Relaxed structures from a DFT study of the aqueous cleavage of the W-O bond of WO2(OH)-OWO2OH (a cluster model of WO3) by water; 6 further explicit waters, hydrolysis

They can include metastable forms and fragments. Learned potentials proposed many of the starting structures.

The reactants' complex (16 H, 14 O and 2 W atoms, singlet), relaxed in B3LYP-D4 in a continuum of water:
32
pbc="F F F"
O -1.829 -0.82 2.78
W -1.587 0.232 1.376
O -3.117 1.009 0.95
O -0.412 1.487 1.796
O -0.979 -0.778 -0.073
W 0.139 -1.557 -1.461
O 1.334 -2.283 -0.396
O -0.863 -2.894 -1.917
O 1.275 0.424 -1.203
O 2.183 -1.634 1.935
O -1.16 -0.146 -2.674
O 1.134 -1.481 -3.119
O -2.619 1.835 -1.632
O 2.143 0.867 1.384
O 0.391 -2.097 3.673
O -0.011 2.751 -1.569
H 0.148 3.298 -0.784
H 0.772 1.272 -1.37
H 2.232 -0.621 1.819
H 1.445 -1.842 2.636
H -0.74 0.245 -3.456
H -1.738 0.56 -2.268
H 1.246 1.209 1.646
H 1.817 -0.794 -3.166
H -2.957 1.617 -0.73
H -3.364 2.195 -2.136
H 2.803 1.51 1.684
H 1.692 0.547 -0.318
H 0.185 -3.043 3.743
H -0.452 -1.66 3.381
H -0.977 2.563 -1.559
H 1.865 -1.972 1.029

The products' complex (16 H, 14 O and 2 W atoms, singlet), relaxed in B3LYP-D4 in a continuum of water:
32
pbc="F F F"
O -1.173 1.752 0.315
W -1.588 1.216 -1.303
O -3.319 1.097 -1.312
O -1.177 -0.664 -1.092
O -1.472 2.905 -2.261
W 2.095 -0.781 1.162
O 1.641 -1.945 2.617
O 3.735 -1.321 0.961
O 2.2 0.991 0.301
O 2.94 0.498 2.957
O -1.454 0.513 -3.515
O 0.279 0.289 2.014
O -1.967 -2.116 -3.271
O 0.664 1.316 -1.809
O 1.233 -1.516 -0.168
O -1.007 -1.64 3.413
H -0.281 -0.946 -0.782
H 2.248 1.793 0.843
H 2.268 1.056 3.383
H 3.67 1.097 2.726
H 1.267 1.191 -1.016
H -1.729 -0.432 -3.648
H -0.243 0.857 1.387
H -0.358 -0.275 2.511
H -0.582 3.202 -2.508
H -2.901 -2.373 -3.236
H -1.745 -1.818 -2.358
H 0.96 0.688 -2.486
H -1.702 -2.18 3.004
H -1.955 1.056 -4.144
H 0.725 -1.977 2.974
H -1.269 -1.534 4.341

The reactants' complex (16 H, 14 O and 2 W atoms, singlet), relaxed in B3LYP-D4 in a continuum of water:
32
pbc="F F F"
O -2.138 1.267 -0.004
W -1.015 0.998 1.312
O -0.013 2.428 1.308
O -2.115 1.477 2.833
O 0.137 -0.212 0.378
W 0.243 -1.62 -0.921
O -1.264 -2.405 -0.495
O 1.457 -2.624 -0.163
O 1.577 2.432 -0.993
O 1.269 -2.343 2.628
O 1.886 -0.17 -1.614
O 0.517 -2.255 -2.73
O 0.186 1.93 -3.333
O -2.211 -1.002 1.656
O 0.18 0.042 2.999
O -1.041 -0.121 -2.118
H -0.561 0.596 -2.622
H 1.061 2.541 -0.162
H -2.833 0.885 3.108
H 2.148 -2.422 3.03
H 1.813 0.784 -1.336
H 2.037 -0.165 -2.572
H -2.011 -1.633 0.921
H -0.023 -1.874 -3.44
H 0.655 2.294 -2.549
H -0.462 2.607 -3.582
H -1.97 -1.469 2.472
H 2.356 3.001 -0.906
H -0.263 0.016 3.862
H 0.603 -0.858 2.854
H -1.613 0.373 -1.487
H 1.409 -2.499 1.667
